DFT results

amorphous In-Ga-Zn oxide (In:Ga:Zn = 2:1:2), O atom (bonded to 2 Ga and 1 Zn; 2.77 Å from the defect) at an O vacancy holding one H (charge -1; as H on metal; the missing O was bonded to 2 Ga and 1 Zn; nearest metals Zn at 1.7 Å, Ga at 1.8 Å, Ga at 2.6 Å, Zn at 2.9 Å and In at 3.2 Å) by HSE06 on r2SCAN geometries (remark: such values missed their lab check; a learned potential made the glass; it may ionize in a larger cell; metals trap two of the electrons, and in HSE06 such forms are almost never as stable as charge +1; includes a lasting rearrangement of the glass) → quadrupole coupling C_Q of ¹⁷O 4.92 MHz
bare Cu2O(111), reaction Cu* + Hacnac(g) → Cu vacancy holding 1 H + Cu(acnac)(g) (acnac = 4-iminopent-2-en-2-olate) at a top Cu atom (originally bonded to 1 O), 1.24 nm² cell by r2SCAN+rVV10 (remark: this method missed its lab check on which materials etch; its electronic state is in doubt) → overall reaction energy per atom removed 1.60 eV
α-quartz silica, Sn–C complex (Sn(Si)–C(O)), defect charge +1, electron spin 1/2, point symmetry ~C1 by r2SCAN on HSE06 geometries (remark: this charge is never the stable one) → net spin on all the C atoms 0.72 electrons, net spin on all the O atoms 0.21 electrons, net spin on all the Si atoms 0.04 electrons, net spin on all the Sn atoms 0.02 electrons
amorphous InGaZnO4 with a low mass density of 4.75 g cm⁻³, O atom (bonded to 3 In and 1 Zn; 2.58 Å from the defect) at an O vacancy (charge +2; the missing O was bonded to 3 In; nearest metals In at 2.2 Å, In at 2.3 Å, In at 2.6 Å, Ga at 3.3 Å and Zn at 3.7 Å) by HSE06 on r2SCAN geometries (remark: such values missed their lab check; a learned potential made the glass; includes a lasting rearrangement of the glass; the sign means little, as η is near 1) → quadrupole coupling C_Q of ¹⁷O 1.90 MHz
the gas-phase dissociative ionization e⁻ + Nb(vinyl)Cl4 → Nb(vinyl)Cl3 + Cl⁺ + 2 e⁻ by B2GP-PLYP-D3(BJ)//ωB97X-D3(BJ) (remark: not checked against measurements) → thermochemical threshold energy at 0 K 16.11 eV
Hf0.5Zr0.5O2:N in the monoclinic P21/c phase, N on 3.12% of the anion sublattice, compensating V_O on 1.56% of sites, +2% biaxial strain relative to the polar phase's (001) plane, lowest-energy orientation for this phase, one Hf16Zr16O61N2 SQS cell by r2SCAN+rVV10 → mean Bader charge of Hf 2.70 e, mean Bader charge of Zr 2.67 e, mean Bader charge of O -1.35 e, mean Bader charge of N -1.74 e
bare Cu(111), ordered monolayer of the thiol C12H23F3S (R-SH → RS* + ½ H2, R = 12,12,12-trifluorododecyl), 4.55 molecules per nm², 1 per cell by BEEF-vdW on rev-vdW-DF2 geometries (remark: this kind of calculation missed its lab check; without the metal adatoms that real thiolates bind; such changes were mostly too negative) → change in work function on coating 0.27 eV
amorphous form of In2O3, In atom (bonded to 6 O at 2.06 to 2.57 Å), quenched sample no. 3, free of defects by LAK on r2SCAN geometries (remark: such values missed their lab check, which had only other elements; a learned potential made the glass) → quadrupole coupling C_Q of ¹¹⁵In -278 MHz
F-covered Si(100)-p(2×1) with all dimers doubly occupied (one F per dimer Si), Al atom (in C5H13AlO; bonded to 2 C and O, and to F of the surface) of reacted AlMe2(OiPr) (turned into C5H13AlFO (with F from the slab, on Si)), θ = 0.85 nm⁻² by PBEsol ΔSCF on r2SCAN+rVV10 geometries (remark: its lab check passed, but had no case like this; its calibration, in a metal, may not carry over; other products may be lower) → core-level Al 2p3/2 binding energy (from the vacuum level of the adsorbate-free surface, calibrated to one measured line) 79.03 eV
one Cu atom on a substrate-free 1T-HfSe2 single layer with an isolated Se vacancy in the upper atomic plane of Se, landing site when arriving from above, periodic 47-atom sheet by r2SCAN+rVV10 (remark: the spin state depends on the k-mesh) → highest filled level relative to the vacuum (on the atom's side) -4.95 eV, lowest empty level relative to the vacuum (on the atom's side) -4.83 eV
amorphous Si3N4 surface terminated with 4.3 NH2 and 4.3 NH per nm², etch step (*N)SiF3 + HCl(g) → *NH + SiClF3(g) (HCl breaking the last Si-N back bond; once the site has reacted with 2 HF), Si site with initial Si-F bond lengths of 1.58, 1.58 and 1.58 Å and Si-N of 1.67 Å, cleavage of the 1.67 Å bond, 1.16 nm² surface cell by r2SCAN+rVV10 (remark: its edge-sharing tetrahedra may be unusually reactive; one patch of a glass that a learned potential made; one site of one small amorphous model; the surface is metastable, as it has a lower form) → highest occupied level of the slab (after the step, with any gaseous product gone, relative to vacuum) -4.44 eV, lowest unoccupied level of the slab (after the step, with any gaseous product gone, relative to vacuum) -0.76 eV, change in the cell's outward dipole (after the step, with any gaseous product gone, from the surface before the step) 0.45 e Å
amorphous SiO2 with one OH group to six Si (modelled as Si36O75H6), reaction Si-OH + H2O → Si-OH + H2O of one molecule with one Si-OH bond, at one 1.62 Å bond picked as typical, with the attacked Si bonded to 4 O, and the leaving O to 1 H and 1 Si at an angle of 118° to the bond by r2SCAN+rVV10 (remark: the glass is a bond-switching model; the highest of 2 saddles) → zero-point correction to the transition-state energy (relative to the free gas and the empty glass) 0.04 eV
GaN in the flat-layer P6_3/mmc-type hexagonal structure (planarity imposed), with Mg on 16.7% and Nb on 8.33% of cation sites, cell and ions relaxed to zero stress, single Ga36Mg8Nb4N48 SQS cell by DFT-LDA (remark: not checked against measurements) → lattice constant a 3.358 Å, lattice constant c 4.523 Å
HF-induced splitting of InF2(H2O)-OIn(OH)2(H2O) (In2O3 model cluster) at its In–O bond with H3O⁺ as co-reactant under aqueous conditions, microsolvated by 3 additional H2O, c(preassociated etchant) = 1 mol/L, entering ligand first adds to the metal center by PBE0-D3(BJ)/SMD//B3LYP-D4 (remark: this method missed its lab check; includes the metal's uptake of water; the metal may hold too few waters; forms with a further bridge, which can be much lower, were left out) → Gibbs energy of the reactant complex relative to the separated reactants (25 °C) -113.8 kJ/mol, Gibbs energy of the first transition state relative to the separated reactants (In-F forms, 25 °C) -89.2 kJ/mol, Gibbs energy of the intermediate relative to the separated reactants (with the bond whole and a new group other than water on the metal, 25 °C) -127.1 kJ/mol, Gibbs energy of the product complex relative to the separated reactants (25 °C) -80.7 kJ/mol
V_O near the interface of an amorphous Al2O3 layer on bixbyite In2O3(001), 7.3 Å into the bixbyite In2O3 from interface 1, total charge +2, reaction: H in the O vacancy + H on a nearby anion → the vacancy + H2 by r2SCAN + transition-state theory with a kT/h prefactor (remark: one path at one site in one model; may include a change elsewhere in the stack; an end point may not be fully relaxed; not checked against measurements) → log10 of the zero-point-corrected forward rate per second (at 125 °C) 6.2, log10 of the zero-point-corrected forward rate per second (at 400 °C) 9.2
gaseous SnMe3(acac), name: (acetylacetonato)trimethyltin by binary-encounter-Bethe (BEB) theory on Hartree-Fock orbitals with an ωB97M-V threshold (remark: not checked against measurements) → total electron-impact ionization cross section at 70 eV 26.2 Å², total electron-impact ionization cross section at 100 eV 25.7 Å², total electron-impact ionization cross section at 200 eV 20.6 Å², total electron-impact ionization cross section at 500 eV 12.1 Å², total electron-impact ionization cross section at 1000 eV 7.36 Å²